First-principles data

Crystal; Symmetry; System; Functional; Remark; Result
zinc-blende GaAs; F-43m; Mg on Ga's site next to Sn on Ga's site, charge 0; r2SCAN; "such values missed their lab check, which had only other elements; one k-point can split like atoms by about 0.3 eV"; "initial-state Ga 2p BE shift vs. pristine bulk (one atom, 3.5 Å from defect center) -0.02 eV; initial-state Ga 2p BE shift vs. pristine bulk (one atom, 4.5 Å from defect center) -0.10 eV; initial-state Ga 2p core-level binding-energy shift relative to the perfect crystal, averaged over 4 atoms 5.3 Å from the defect center -0.12 eV; initial-state Ga 2p BE shift vs. pristine bulk (one atom, 6.0 Å from defect center) -0.14 eV"
Si3N4/Al0.25Ga0.75N (polar faces); -; "Ga atom (bonded to 3 N at 1.88 to 1.89 Å; 0.0 Å from the defect's centre; 1.1 Å into the Al0.25Ga0.75N from the interface at the metal face (0001) of Al0.25Ga0.75N) at a Ga dangling bond (backed by three N) (charge +1; 1.1 Å into the Al0.25Ga0.75N from the interface at the metal face (0001) of Al0.25Ga0.75N) in a stack"; HSE06; one small model of the interface; IAO-derived net atomic charge q(Ga) in the ground state 0.92 e
monoclinic ZrO2; P21/c; Ge on Zr's site next to La on Zr's site, charge 0, spin 1/2, about C1 symmetry, nucleus: Zr with 7 O at 2.02 to 2.37 Å, 2.13 Å from the atom with the most spin; HSE06; "a lower, rearranged state exists; the isotropic part is numerically unsure by about 3 MHz; the isotropic part lacks core polarization"; "A(⁹¹Zr) principal value (smallest in magnitude) 12.3 MHz; zirconium-91 principal hyperfine coupling (intermediate in magnitude) 13.9 MHz; largest-magnitude principal value of the ⁹¹Zr hyperfine tensor 14.9 MHz"
unsupported (011) nanosheet comprising 4 cationic layers of orthorhombic Pca21-Hf0.5Zr0.5O2; -; polar axis along c, alternating Hf and Zr planes, 3 H2O adsorbed on each surface and 1 H⁺ transferred from the positive to the negative surface per 37 Å² cell; r²SCAN+rVV10; not checked against measurements; mean Bader charge of H2O bound to no cations (at the polarization's negative face) 0.00 e
shorted FeCAP made of (001)-oriented Pca21 Hf0.5Zr0.5O2 and Ta(110) electrodes; -; 8 cation planes thick, ordered alloy, bcc Ta strained to fit the film, abrupt single-domain model, polarization counted from cubic fluorite, polarized from bottom to top, with one O moved from the film's outermost layer into the electrode at the bottom interface, one per 79 Å², neutral cell; r²SCAN+rVV10; not checked against measurements; "vacancy–Zr NN distance in the optimized structure 2.30 angstrom; vacancy–Ta NN distance in the optimized structure 2.10 angstrom; vacancy–O NN distance in the optimized structure 2.50 angstrom; vacancy–Hf NN distance in the optimized structure 2.32 angstrom; distance of the migrated O to its nearest Ta in the relaxed structure 2.08 angstrom"
Hf(NMe2)4 adsorbed on GaN(0001), with H on three in four of the top Ga atoms; -; adsorbed without dissociation, 0.95/nm²; rev-vdW-DF2//r²SCAN+rVV10; "not checked against measurements; the slab has an unscreened polarization field; a bond of the surface opens"; adsorption energy, negative when adsorption is favourable -2.21 eV
substitutional P at the Si dangling-bond site (three C neighbours) near the interface between Al2O3 and 4H-SiC(0001); -; d = 0.9 Å into 4H-SiC, interface 1: Al2O3/Si-face 4H-SiC(0001); HSE06; one site in one model; "total spin magnetic moment (q = 0) 0.00 Bohr magnetons; shortest bond distance from the P atom, to a neighbouring C, charge state 0 1.878 angstrom; IAO atomic charge of P for the defect in charge state 0 0.60 e"
the reaction 2 MoBr4(g) + 8/3 (CH3)2NNH2(g) → Mo2N(s) + 8/3 CH3NCH2(g) + 5/6 N2(g) + 8 HBr(g); -; -; r²SCAN+rVV10//rev-vdW-DF2; this method missed its lab check, putting depositions too far uphill; "ΔE_elec of reaction 3.29 eV; Gibbs free energy change at 200 °C for gaseous reactants and products each at 1 bar -2.27 eV; Gibbs free energy change at 300 °C for gaseous reactants and products each at 1 bar -3.18 eV; Gibbs free energy change at 400 °C for gaseous reactants and products each at 1 bar -4.10 eV"
a-In-Zn-O (cation ratio In:Zn = 1:3); -; O atom (bonded to 2 In and 1 Zn at 1.93 to 2.10 Å), quenched sample no. 5, free of defects; LAK on r²SCAN geometries; "such values missed their lab check; a learned potential made the glass"; C_Q (e²qQ/h) of ¹⁷O 5.06 MHz
IrO2; P42/mnm; dissolved Au, rich limits set by the pure elements or spontaneous vacancies, ignoring other compounds; PBEsol on r²SCAN geometries; "the same calculation in r2SCAN missed its lab check; this route is in doubt"; "equilibrium Ea for Ir-vacancy-assisted diffusion from the ground-state site, Ir-rich 7.28 eV; equilibrium activation energy Q for diffusion via Ir vacancies in the O-rich limit, measured from its lowest-energy site 4.63 eV"
hafnium dioxide (HfO2); Pca2_1; W_Hf defect, charge -2, spin 1, about C1 symmetry, nucleus: Hf with 7 O at 2.05 to 2.24 Å, 3.39 Å from the atom with the most spin; HSE06; "hardly checked against measurements for such a metal; this charge is never the stable one; the electron may be partly the host's own; the isotropic part lacks core polarization"; "¹⁷⁷Hf A-tensor eigenvalue of smallest magnitude 12.9 MHz; principal component of A(¹⁷⁷Hf) with the second-largest magnitude 13.6 MHz; principal component of A(¹⁷⁷Hf) with the largest absolute value 14.3 MHz"
bare Pt(111) surface; -; "surface Pt atom (bonded to H and 9 Pt; 0.1 Å above the adsorbate-free surface's top heavy atom) beside reacted SiH2I2 (split into SiH (on Pt), H (on Pt) and 2 × I (on Pt)), θ = 0.94 nm⁻²"; r²SCAN on r²SCAN+rVV10 geometries; other products may be lower; "Q_Bader of Pt (ground state) -0.05 e; Bader charge of Pt with the core hole (hole charge included) 0.01 e"
the reaction SiHCl3* → SiHCl2* + Cl* on Si-terminated MnP-type RhSi(011) (axes b < a < c) precovered with 7.6 Cl per nm²; -; 1.58 nm² cell; r²SCAN+rVV10//rev-vdW-DF2; "the same calculation in rev-vdW-DF2 missed its lab check on clean surfaces' barriers; the layer rearranges into a higher form than its reference, and a lower one may exist"; "activation energy from the adsorbed reactant 2.17 eV; energy of the activated complex relative to the reactant in the gas phase 1.82 eV"
SiO2(101) (α-cristobalite, 4.9 single silanols/nm²); -; reaction O-H* + SiMe2(OMe)2 → O-SiMe2(OMe)* + MeOH (first ligand exchange), cell area 1.63 nm²; r²SCAN+rVV10; -; "calculated pre-reaction bandgap of the thin slab with surface states included 6.71 eV; calculated gap between the highest occupied and lowest unoccupied levels of the thin slab at the transition state (surface states included) 5.81 eV; calculated thin-slab band gap with surface states for the product surface after any gaseous product has desorbed 6.11 eV"
zinc blende gallium(III) phosphide; F-43m; Sn_P defect, total magnetic moment 1 μB for q = 0 and 0 μB for q = -1; r2SCAN; this method missed its lab check; "ε(0/-) − Ev 0.37 eV; Ec − ε(0/-) 1.47 eV"
an isolated pair of neutral Re and Tl atoms; -; lowest electronic state found, head-on collision, by centre-of-mass energy; scalar-relativistic CCSD(T); not checked against measurements; minimum interatomic separation R_min in a collision at 300 eV 1.034 angstrom
MgO; Fm-3m; B on Mg's site next to B on Mg's site, charge -1, spin 1/2, about C2v symmetry, nucleus: O with 5 Mg at 1.91 to 2.06 Å, 2.54 Å from the atom with the most spin, mean of 2 alike; HSE06; -; "oxygen-17 hyperfine interaction tensor eigenvalue closest to zero -90.2 MHz; intermediate-magnitude principal value of the ¹⁷O hyperfine tensor -91.3 MHz; ¹⁷O principal hyperfine coupling constant (largest in magnitude) -127 MHz; core correction A1c to the ¹⁷O Fermi-contact hyperfine coupling 8.23 MHz"
non-crystalline In–Ga–Zn oxide with [In]:[Ga]:[Zn] = 1:4:1; -; "Ga atom (bonded to 5 O; 3.86 Å from the defect) at an O vacancy holding one H (charge -1; as H on metal; the missing O was bonded to 1 In, 2 Ga and 1 Zn; nearest metals Zn at 2.1 Å, In at 2.2 Å, Ga at 2.2 Å, Ga at 2.8 Å and Zn at 3.1 Å)"; r2SCAN; "such values missed their lab check; a learned potential made the glass; it may ionize in a larger cell; metals trap two of the electrons, and in HSE06 such forms are almost never as stable as charge +1"; "nuclear quadrupole coupling constant C_Q of ⁷¹Ga -21.3 MHz; quadrupole asymmetry parameter η 0.66"
non-crystalline In–Ga–Zn oxide with [In]:[Ga]:[Zn] = 5:1:3; -; "metal with a share of the trapped electrons at interstitial H (charge -1; with two electrons trapped on metals)"; LAK ΔSCF on r²SCAN geometries; "not checked against measurements; a learned potential made the glass; most sites may ionize in a larger cell; some sites aren't minima in HSE06; most sites include a lasting rearrangement of the glass; most sites are probably less stable than at charge +1"; In 3d XPS BE shift variability between sites where the probed atom is In (1 SD, n = 32) 0.29 eV
GaN with dual cation substitution by Sr (4.17%) and Hf (4.17%) in the layered-hexagonal (h-BN-type) phase, layers held planar; -; 0 GPa, Ga44Sr2Hf2N48 quasirandom supercell, single configuration; LDA; the same calculation in HSE06 missed its lab check; calculated band gap (counting any defect levels) 1.53 eV
a-In-Ga-O (cation ratio In:Ga = 1:1); -; "Ga atom (neighbours O at 1.84, 1.89, 1.91 and 2.24 Å; H at 1.66 Å; nearest metal Ga at 2.98 Å; 1.66 Å from the defect) at an O vacancy holding one H (charge +1; as H on metal; the missing O was bonded to 2 In and 1 Ga; nearest metals Ga at 1.7 Å, In at 2.2 Å, In at 2.3 Å, In at 3.6 Å and In at 3.7 Å)"; r2SCAN; "such values missed their lab check; a learned potential made the glass"; "nuclear quadrupole coupling constant C_Q of ⁷¹Ga -16.4 MHz; quadrupole asymmetry parameter η 0.76"
clean AlN(000-1) surface with aluminum adatoms in a (2×2) arrangement; -; "reaction Zn(C2H5)2(g) → ZnC2H5* + C2H5* (dissociative adsorption; ZnC2H5 goes to the N rest atom and C2H5 to the Al adatom) at an adatom and the nearest rest atom (bare Al and bare N), 1.00 nm² supercell"; r²SCAN+rVV10; "this method missed its lab check on barriers; no saddle was found; the barrier from the intact adsorbed state is unknown"; activation barrier from the start of the path 0.00 eV
the reaction 2 Co(CO)3(NO)(g) + SiHCl3(g) + 3 H2(g) → Co2Si(s) + 6 CO(g) + N2(g) + 3 HCl(g) + 2 H2O(g); -; -; optB88-vdW//rev-vdW-DF2; this method missed its lab check, putting depositions too far uphill; "ΔE_elec of reaction 2.06 eV; Gibbs free energy change at 200 °C for gaseous reactants and products each at 1 bar -2.04 eV; Gibbs free energy change at 300 °C for gaseous reactants and products each at 1 bar -2.89 eV; Gibbs free energy change at 400 °C for gaseous reactants and products each at 1 bar -3.72 eV"
β-Si3N4(0001) (clean, reconstructed surface); -; one impact of a neutral 25 eV Cl atom, at normal incidence, lateral offsets 1.78 Å from N (0.8 Å down from the top) and 0.46 Å from Si (1.9 Å down from the top), surface at 0 K, at F_max on the projectile; r²SCAN molecular dynamics; one trajectory, not a mean; "net force on the projectile 51.3 eV/Å; rNN(projectile–Si) 1.48 angstrom; depth of the projectile relative to the highest host atom (positive below, negative above) 0.56 angstrom; projectile's kinetic energy 6.66 eV"